Computed values

When the gas-phase reaction AlCl3 + H2O → AlCl2(OH) + HCl is calculated with transition-state theory on r2SCAN-D4//ωB97M-V (remark: not checked against measurements; the saddle lies below the separated products; the reactants first form a complex; the barrier from the reactants' complex may be much higher), the log10 of the rate per molecule in s⁻¹ at a co-reactant partial pressure of 100 Pa and 200 °C is 5.7, the log10 of the rate per molecule in s⁻¹ at a co-reactant partial pressure of 100 Pa and 300 °C is 5.8 and the log10 of the rate per molecule in s⁻¹ at a co-reactant partial pressure of 100 Pa and 400 °C is 5.5.
When the gas-phase reaction Rh(hfac)(cod) + H2 → RhH(cod) + Hhfac (cod: 1,5-cyclooctadiene, hfac: hexafluoroacetylacetonato) is calculated with transition-state theory on PBE0-D3(BJ) (remark: not checked against measurements; the saddle lies below the separated products; oxidative addition wasn't searched), the log10 of the rate per molecule in s⁻¹ at a co-reactant partial pressure of 100 Pa and 200 °C is -9.9, the log10 of the rate per molecule in s⁻¹ at a co-reactant partial pressure of 100 Pa and 300 °C is -6.2 and the log10 of the rate per molecule in s⁻¹ at a co-reactant partial pressure of 100 Pa and 400 °C is -3.6.
When the gas-phase reaction TeCl2 + H2O → TeCl(OH) + HCl is calculated with transition-state theory on ωB97M(2)//PBE0-D3(BJ) (remark: not checked against measurements; the barrier from the reactants' complex may be much higher), the log10 of the rate per molecule in s⁻¹ at a co-reactant partial pressure of 100 Pa and 200 °C is -3.5, the log10 of the rate per molecule in s⁻¹ at a co-reactant partial pressure of 100 Pa and 300 °C is -2.5 and the log10 of the rate per molecule in s⁻¹ at a co-reactant partial pressure of 100 Pa and 400 °C is -1.7.
We ran transition-state theory on CCSD(T)//PBE0-D3(BJ) on the gas-phase reaction Hf(OEt)4 + H2S → Hf(OEt)3(SH) + EtOH (remark: not checked against measurements; the saddle lies below the separated products; the barrier from the reactants' complex may be much higher) and found that its log10 of the rate per molecule in s⁻¹ at a co-reactant partial pressure of 100 Pa and 200 °C is -0.8, its log10 of the rate per molecule in s⁻¹ at a co-reactant partial pressure of 100 Pa and 300 °C is -0.5 and its log10 of the rate per molecule in s⁻¹ at a co-reactant partial pressure of 100 Pa and 400 °C is -0.2.
When the gas-phase reaction AlMe2(OiPr) + NH3 → AlMe2(NH2) + iPrOH is calculated with transition-state theory on ωB97M-V//PBE0-D3(BJ) (remark: not checked against measurements; the saddle lies below the separated products; the reactants first form a complex; the barrier from the reactants' complex may be much higher), the log10 of the rate per molecule in s⁻¹ at a co-reactant partial pressure of 100 Pa and 200 °C is 3.1, the log10 of the rate per molecule in s⁻¹ at a co-reactant partial pressure of 100 Pa and 300 °C is 3.8 and the log10 of the rate per molecule in s⁻¹ at a co-reactant partial pressure of 100 Pa and 400 °C is 3.6.
When the gas-phase reaction MoF6 + NH3 → MoF5(NH2) + HF is calculated with transition-state theory on PBE0-D3(BJ) (remark: not checked against measurements; the barrier from the reactants' complex may be much higher), the log10 of the rate per molecule in s⁻¹ at a co-reactant partial pressure of 100 Pa and 200 °C is -4.8, the log10 of the rate per molecule in s⁻¹ at a co-reactant partial pressure of 100 Pa and 300 °C is -3.5 and the log10 of the rate per molecule in s⁻¹ at a co-reactant partial pressure of 100 Pa and 400 °C is -2.5.
When the gas-phase reaction As(OEt)3 + H2O → As(OH)(OEt)2 + EtOH is calculated with transition-state theory on PBE0-D3(BJ)//ωB97M-V (remark: not checked against measurements; the barrier from the reactants' complex may be much higher), the log10 of the rate per molecule in s⁻¹ at a co-reactant partial pressure of 100 Pa and 200 °C is -9.0, the log10 of the rate per molecule in s⁻¹ at a co-reactant partial pressure of 100 Pa and 300 °C is -7.1 and the log10 of the rate per molecule in s⁻¹ at a co-reactant partial pressure of 100 Pa and 400 °C is -5.8.
We ran transition-state theory on ωB97M(2)//PBE0-D3(BJ) on the gas-phase reaction W(OMe)6 + H2O → W(OH)(OMe)5 + MeOH (remark: not checked against measurements; the barrier from the reactants' complex may be much higher) and found that its log10 of the rate per molecule in s⁻¹ at a co-reactant partial pressure of 100 Pa and 200 °C is -5.7, its log10 of the rate per molecule in s⁻¹ at a co-reactant partial pressure of 100 Pa and 300 °C is -4.5 and its log10 of the rate per molecule in s⁻¹ at a co-reactant partial pressure of 100 Pa and 400 °C is -3.6.
We ran transition-state theory on r2SCAN-D4//PBE0-D3(BJ) on the gas-phase reaction SnCp2 + H2O → SnCp(OH) + CpH (remark: not checked against measurements; the barrier from the reactants' complex may be much higher) and found that its log10 of the rate per molecule in s⁻¹ at a co-reactant partial pressure of 100 Pa and 200 °C is -0.1, its log10 of the rate per molecule in s⁻¹ at a co-reactant partial pressure of 100 Pa and 300 °C is 0.4 and its log10 of the rate per molecule in s⁻¹ at a co-reactant partial pressure of 100 Pa and 400 °C is 0.8.
When the gas-phase reaction SiH2Me2 + HF → SiHMe2F + H2 is calculated with transition-state theory on PBE0-D3(BJ) (remark: not checked against measurements; the barrier from the reactants' complex may be much higher), the log10 of the rate per molecule in s⁻¹ at a co-reactant partial pressure of 100 Pa and 200 °C is -9.0, the log10 of the rate per molecule in s⁻¹ at a co-reactant partial pressure of 100 Pa and 300 °C is -6.8 and the log10 of the rate per molecule in s⁻¹ at a co-reactant partial pressure of 100 Pa and 400 °C is -5.3.
When the gas-phase reaction TiI4 + H2S → TiI3(SH) + HI is calculated with transition-state theory on ωB97M(2)//PBE0-D3(BJ) (remark: not checked against measurements; the barrier from the reactants' complex may be much higher), the log10 of the rate per molecule in s⁻¹ at a co-reactant partial pressure of 100 Pa and 200 °C is -7.7, the log10 of the rate per molecule in s⁻¹ at a co-reactant partial pressure of 100 Pa and 300 °C is -5.7 and the log10 of the rate per molecule in s⁻¹ at a co-reactant partial pressure of 100 Pa and 400 °C is -4.3.
When the gas-phase reaction WCl6 + H2O → WCl5(OH) + HCl is calculated with transition-state theory on CCSD(T)//PBE0-D3(BJ) (remark: not checked against measurements; the barrier from the reactants' complex may be much higher), the log10 of the rate per molecule in s⁻¹ at a co-reactant partial pressure of 100 Pa and 200 °C is -6.6, the log10 of the rate per molecule in s⁻¹ at a co-reactant partial pressure of 100 Pa and 300 °C is -4.9 and the log10 of the rate per molecule in s⁻¹ at a co-reactant partial pressure of 100 Pa and 400 °C is -3.6.
When the gas-phase reaction Sn(hmds)2 + H2O → Sn(hmds)(OH) + SiMe3(NHSiMe3) (hmds: bis(trimethylsilyl)amido) is calculated with transition-state theory on PBE0-D3(BJ) (remark: not checked against measurements; the reactants first form a complex; the barrier from the reactants' complex may be much higher), the log10 of the rate per molecule in s⁻¹ at a co-reactant partial pressure of 100 Pa and 200 °C is 3.6, the log10 of the rate per molecule in s⁻¹ at a co-reactant partial pressure of 100 Pa and 300 °C is 3.3 and the log10 of the rate per molecule in s⁻¹ at a co-reactant partial pressure of 100 Pa and 400 °C is 3.0.
When the gas-phase reaction Si(NEt2)4 + NH3 → Si(NH2)(NEt2)3 + HNEt2 is calculated with transition-state theory on ωB97M-V//PBE0-D3(BJ) (remark: not checked against measurements; the barrier from the reactants' complex may be much higher), the log10 of the rate per molecule in s⁻¹ at a co-reactant partial pressure of 100 Pa and 200 °C is -18.8, the log10 of the rate per molecule in s⁻¹ at a co-reactant partial pressure of 100 Pa and 300 °C is -15.2 and the log10 of the rate per molecule in s⁻¹ at a co-reactant partial pressure of 100 Pa and 400 °C is -12.6.
When the gas-phase reaction Rh(allyl)3 + NH3 → Rh(allyl)2(NH2) + propene is calculated with transition-state theory on ωB97M-V//PBE0-D3(BJ) (remark: not checked against measurements; the barrier from the reactants' complex may be much higher), the log10 of the rate per molecule in s⁻¹ at a co-reactant partial pressure of 100 Pa and 200 °C is -13.5, the log10 of the rate per molecule in s⁻¹ at a co-reactant partial pressure of 100 Pa and 300 °C is -10.7 and the log10 of the rate per molecule in s⁻¹ at a co-reactant partial pressure of 100 Pa and 400 °C is -8.7.
When the gas-phase reaction AsEt3 + H2O → AsEt2(OH) + C2H6 is calculated with transition-state theory on PBE0-D3(BJ) (remark: not checked against measurements; the barrier from the reactants' complex may be much higher), the log10 of the rate per molecule in s⁻¹ at a co-reactant partial pressure of 100 Pa and 200 °C is -25.0, the log10 of the rate per molecule in s⁻¹ at a co-reactant partial pressure of 100 Pa and 300 °C is -20.1 and the log10 of the rate per molecule in s⁻¹ at a co-reactant partial pressure of 100 Pa and 400 °C is -16.6.